Compound	Space group	Method	Reflectivity (450 nm) [%]	Reflectivity (550 nm) [%]	Reflectivity (633 nm) [%]	Reflectivity (650 nm) [%]
RhZnLa2O6	R-3	r²SCAN	21	21	20	20
SnPd5	Cmme	r²SCAN	58	62	65	66
FeMgSr2O6	Fm-3m	r2SCAN+U	41	32	24	22
In3Ir2La3	C2/m	r²SCAN	46	51	53	54
La2Pd17	R-3m	r²SCAN	54	55	59	60
Cu2SmSi2	I4/mmm	r²SCAN	49	47	53	54
Ti3Tb2Si4	P41212	r²SCAN	44	47	47	47
InPd14Hf	P4/mmm	r²SCAN	57	59	63	63
Ga4Rh2RuY	R-3m	r²SCAN	49	48	53	54
NbRh2	Cmmm	r²SCAN	62	62	65	65
Sc4PdCu2Ag	R-3m	r²SCAN	28	37	52	54
Rh2La4I	R-3m	r2SCAN+rVV10	40	39	38	39
RhFe7	Im-3m	r²SCAN	53	55	54	54
Pd2Ba3As2	Immm	r2SCAN+rVV10	37	40	40	38
Al4ZnAg8	C2/m	r²SCAN	68	70	71	71
Mg3Pd3Zn2	Immm	r²SCAN	57	69	77	78